Computed values

r2SCAN+rVV10 run on HfOBr (#129), treated as non-magnetic finished: cell volume per atom = 18.0 Å^3/atom
r2SCAN run on Li₅BCH₂ (#164) finished: cell volume per atom = 9.9 Å^3/atom
HSE06+D3 run on C₄H₈O₂N₄ (#2) finished: calculated smallest direct band-gap energy Eg,dir = 3.02 eV, ρ = 1.58 g/cm³, energy relative to competing phases = 117 meV per atom
at 1064 nm, r2SCAN carried to HSE06's gap by Miller's rule run on GaLaTeO₆ (#149), wavelength: 1064 finished: effective NLO coefficient at 1064 nm for optimised phase-matching angles = 0.81 pm/V, phase-matched figure of merit d_eff²/n³ at 1064 nm = 0.102 pm²/V², powder SHG coefficient at 1064 nm = 1.01 pm/V, maximum second-order NLO coefficient d with the second harmonic co-polarized with the 1064 nm pump = 1.47 pm/V
PBEsol run on Sn₂SbTe (#123) finished: magnetic moment per atom = 0.00 Bohr magnetons per atom
PBEsol run on LaIrIn5 (P4/mmm) finished: lowest principal resistivity ρ_min at 300 K (phonon scattering only) = 12.45 micro-ohm cm, electrical resistivity anisotropy ratio (max/min) = 1.47, electron-phonon resistivity at 77 K in the Ziman approximation = 2.78 micro-ohm cm, temperature coefficient of the phonon-limited resistivity at 300 K = 0.35 % per K, Drude scattering time τ at 300 K = 15.8 fs, plasma frequency (PBEsol) = 4.71 eV
r2SCANh run on In3AsSe3 (Pmm2) finished: calculated bandgap = 1.08 eV
PBEsol run on Al₂RhOs (#225) finished: electrical resistivity due to phonon scattering at 300 K along the least resistive direction, with spin-orbit interaction = 3.82 micro-ohm cm, maximum-to-minimum directional resistivity ratio including the spin-orbit interaction = 1, Ziman resistivity ρe-ph at T = 77 K with spin-orbit coupling (SOC) = 0.48 micro-ohm cm, phonon-limited (1/ρ)(dρ/dT) at T = 300 K (with SOC) = 0.39 % per K, τ_Drude (300 K, SOC) = 33.4 fs, PBEsol plasma energy including spin-orbit coupling = 6.19 eV